When BaGaPO (P3m1) is calculated with r²SCAN shifted to the HSE06 gap, the ordinary refractive index at 589 nm is 3.07 and the refractive index for 589 nm light polarised parallel to the c-axis is 2.31.
We ran r²SCAN shifted to the HSE06 gap on Tl2Pb2NpO6 (C2/m) and found that its n (λ = 589 nm, E at 42° to c) is 2.31, its index of refraction at 28° to the a-axis for a wavelength of 589 nm is 2.45 and its b-axis refractive index at 589 nm is 2.46.